DFT results

According to rVV10, Li substituting for Ge (LiGe) (next to 3 Te) in monoclinic GeSb$_2$SeTe$_3$ [Cm] (1/6 substitution) has a calculated largest gap near E$_F$ of 0.229 eV and a calculated occupied-unoccupied gap of 0.000 eV.
At the DD-PBE0+SOC level, Mo substituting for W (MoW) (5-fold site) in triclinic Ag$_2$W$_2$O$_7$ [P-1] (1/8 substitution) shows a calculated largest gap near E$_F$ of 3.008 eV and a calculated occupied-unoccupied gap of 3.008 eV.
In the lab, As2S3 (P21/c) shows a band gap of 2.6 eV (orpiment, approximate). At the HSE06+D3(BJ) level, orpiment (As2S3) [P21/c] shows a calculated largest gap near E$_F$ of 2.730 eV and a calculated occupied-unoccupied gap of 2.730 eV.
Measurements on undoped HgSe (F-43m) find a band gap of 0.0 eV (zero-gap material). According to HSE06, Sn substituting for Hg in cinnabar-type HgSe [P3221] (1 in 12) has a calculated largest gap near E$_F$ of 0.720 eV and a calculated occupied-unoccupied gap of 0.720 eV.
According to HSE06, a neutral Ti vacancy defect (VTi) (site 2 of 2) in monoclinic HfTi$_2$O$_6$ [Cm] (36 atoms/cell) (remark: doubtful: the cell isn't fully relaxed) has a calculated largest gap near E$_F$ of 2.063 eV, a calculated occupied-unoccupied gap of 2.063 eV, a total spin moment m$_s$ of the cell of 4 μB and a maximum local spin moment of 0.821 μB.
At the GW (G0W0 from r2SCAN) level, orthorhombic Ba$_2$CaPd$_3$O$_6$ [Fmmm] shows a calculated largest gap near E$_F$ of 2.567 eV and a calculated occupied-unoccupied gap of 2.567 eV.
According to HSE06, trigonal Ga$_4$Al$_2$PSb$_5$ [P3m1] has a calculated largest gap near E$_F$ of 0.439 eV and a calculated occupied-unoccupied gap of 0.439 eV.
At the HSE06 level, Br substituting for O (BrO) in monoclinic La$_2$C$_2$N$_4$O [C2/c] (1/6 substitution) shows a calculated largest gap near E$_F$ of 2.430 eV, a calculated occupied-unoccupied gap of 1.457 eV, a total spin moment m$_s$ of the cell of 1 μB and a maximum local spin moment of 0.094 μB.
According to DD-r2SCANH, orthorhombic Cd$_3$ZnSe$_2$Te$_2$ [Amm2] has a calculated largest gap near E$_F$ of 1.614 eV and a calculated occupied-unoccupied gap of 1.614 eV.
According to r2SCAN, Se substituting for S (SeS) (next to 1 Li) in monoclinic K$_2$Li$_2$ThS$_4$ [C2/m] (1/16 substitution) has a calculated largest gap near E$_F$ of 3.000 eV and a calculated occupied-unoccupied gap of 3.000 eV.
According to HSE06, monoclinic RbGeBr$_2$I [P2$_1$/m] (remark: doubtful: it relaxed to a cell whose proportions differ from the given one's by over 8%) has a calculated largest gap near E$_F$ of 3.204 eV and a calculated occupied-unoccupied gap of 3.204 eV.
At the HSE06+D3(BJ) level, a neutral O vacancy defect (VO) (site 2 of 5) in triclinic Be$_2$H$_3$BO$_5$ [P1] (33 atoms/cell) shows a calculated largest gap near E$_F$ of 5.728 eV and a calculated occupied-unoccupied gap of 5.728 eV.
Measurements on MgGeP2 (sphalerite, F-43m) find a band gap of 2.0 eV. According to HSE06, chalcopyrite MgGeP$_2$ has a calculated largest gap near E$_F$ of 2.106 eV and a calculated occupied-unoccupied gap of 2.106 eV.
According to HSE06, monoclinic Ca$_2$ScBiO$_6$ [P2$_1$/c] has a calculated largest gap near E$_F$ of 3.720 eV and a calculated occupied-unoccupied gap of 3.720 eV.
At the rVV10 level, Sb substituting for Te in Mg2TeCl2 [R-3m] (14.3% Sb) (remark: doubtful: the moment doesn't fit the electron count, so bands are partly filled on this k-mesh) shows a calculated largest gap near E$_F$ of 0.708 eV and a calculated occupied-unoccupied gap of 0.000 eV.
According to HSE06+D3(BJ), a neutral Al-on-Ga antisite defect (AlGa) (site 2 of 5) in trigonal Ga$_5$Al$_3$Se$_4$S$_4$ [P3m1] (48 atoms/cell) has a calculated largest gap near E$_F$ of 1.598 eV and a calculated occupied-unoccupied gap of 1.598 eV.